First-principles data

## tetragonal Ag2GaSn (#123)
r2SCAN results
mean Bader basin volume V_Bader of Ag: 18.9 Å³
mean Bader basin volume V_Bader of Ga: 17.8 Å³
mean Bader basin volume V_Bader of Sn: 21.8 Å³

## monoclinic Pd2PtAu6 (#12)
r2SCAN results
L* value: 82
a* value: 1
CIELAB b*: 6
colour coordinate C* (CIELAB): 6

## tetragonal IrPd8 (#139)
r2SCAN results
enthalpy of formation: 0.1 eV atom⁻¹

## orthorhombic WNi4Ru (#65)
r2SCAN results
Im ε_inter at ħω = 0.5 eV: 93
Im ε_inter at ħω = 0.75 eV: 69
Im ε_inter at ħω = 1 eV: 67
Im ε_inter at ħω = 1.25 eV: 62
Im ε_inter at ħω = 1.5 eV: 53
Im ε_inter at ħω = 2 eV: 31